| Formula | Case | Method | Remark | Result |
|---|---|---|---|---|
| substitutional tungsten on an titanium site in a-TiN | averaged over sites | r2SCAN | not checked against measurements; a learned potential made the glass; the electronic state varies in some hops; sites were chosen for an easy hop of the host's atom | hopping barrier to a neighbouring vacant Ti site 2.03 eV; excess activation energy of vacancy-mediated hopping over Ti's own (hop barrier difference less vacancy binding) 0.54 eV |
| substitutional magnesium on an titanium site in a-TiSi | averaged over sites | r2SCAN | not checked against measurements; a learned potential made the glass; sites were chosen for an easy hop of the host's atom | hopping barrier to a neighbouring vacant Ti site 0.38 eV |
| substitutional silicon on an titanium site in a-TiSi | averaged over sites | r2SCAN | not checked against measurements; a learned potential made the glass; sites were chosen for an easy hop of the host's atom | hopping barrier to a neighbouring vacant Ti site 0.48 eV |
| substitutional aluminum on an titanium site in a-TiN | averaged over sites | RPBE on r2SCAN geometries | not checked against measurements; a learned potential made the glass; some hops don't start from their lowest state; sites were chosen for an easy hop of the host's atom | hopping barrier to a neighbouring vacant Ti site 0.48 eV |